Simulation summary

- gas-phase dissociative ionization e⁻ + Rh(Me-amd)(C2H4)2 → Rh(C2H4)2 + Me-amd⁺ (rearranged) + 2 e⁻, Me-amd: N,N'-dimethylacetamidinato: r²SCAN-D4//ωB97X-D3(BJ) (remark: not checked against measurements) reaction threshold energy from thermochemistry at 0 K 11.55 eV
- K4Au7Ge2 (space group R-3m), r2SCAN structure: LAK Sharvin conductance per unit area through the (0001) plane 0.227 ×10¹⁵ S/m², Sharvin conductance per unit area through the (10-10) plane 0.155 ×10¹⁵ S/m², Sharvin conductance per unit area through the (11-20) plane 0.153 ×10¹⁵ S/m², Sharvin conductance per unit area through the (10-11) plane 0.159 ×10¹⁵ S/m²
- clean TiN (100) facet, reaction Mo(C6H6)2 → C12H11Mo* + H* (by C-H scission, on the surface's metal atoms) at a full inhibitor layer of butanethiol (bound by BuSH → C4H9S* + ½ H2; 5.6 per nm²), less one molecule per cell,, lateral cell area 1.78 nm², under 10 Pa of gas: transition-state theory on optB88-vdW//r²SCAN+rVV10 (remark: not checked against measurements; a structure isn't fully relaxed; no saddle was found; the inhibitors move aside, over an unknown barrier; the products lie above the transition state; the reference layer relaxed to a lower form; with estimated vibrations) log10 of the reaction probability at 250 °C -31.7
- amorphous InGaZnO4 (cooled at 3 K/ps), O atom (bonded to 1 In and 3 Zn; 3.36 Å from the defect) at an O vacancy holding two H (charge +2; as one H on metal and a hydroxyl; the missing O was bonded to 3 In and 1 Zn; nearest metals In at 2.1 Å, In at 2.1 Å, In at 2.6 Å, Zn at 2.7 Å and Ga at 3.2 Å): LAK on r²SCAN geometries (remark: such values missed their lab check; a learned potential made the glass) ¹⁷O quadrupolar coupling constant C_Q -1.52 MHz
- gaseous Pt(OH)⁺, triplet, cation of: hydroxoplatinum: ωB97X-D3(BJ) vibrational wavenumber in the harmonic approximation (mode 1 out of 3, lowest first) 711 1/cm, vibrational wavenumber in the harmonic approximation (mode 2 out of 3, lowest first) 902 1/cm, vibrational wavenumber in the harmonic approximation (mode 3 out of 3, lowest first) 3683 1/cm
- gaseous GaHMe2: PBE0-D3(BJ) Ga-H bond length (central atom to ligand) 1.565 Å, Ga-C bond length (central atom to ligand) 1.959 Å, IAO partial charge of the central Ga atom 0.80 e, net Bader charge on the Ga center 1.27 e
- reaction Al(iPr-amd)(C2H5)2* → Al(iPr-amd)(C2H5)* + C2H5* on Al-terminated θ-CuAl2(001), iPr-amd: N,N'-diisopropylacetamidinate: rev-vdW-DF2 breaking Al-C bond distance at the TS 2.68 Å, abs(ν_imag) at the TS, rigid slab 66 1/cm, transition-state net Bader charge of the adsorbate -1.87 e, ZPE(TS) − ZPE(reactant state) -0.02 eV
- aluminum nitride, Al_i, charge +1, atom: Al with 4 N at 1.84 to 1.97 Å and 1 Al at 2.49 Å, bonded to the defect's own Al: DFT-r2SCAN QTAIM atomic charge of Al in the ground state 2.39 e, change in Al Bader charge relative to the perfect crystal -0.01 e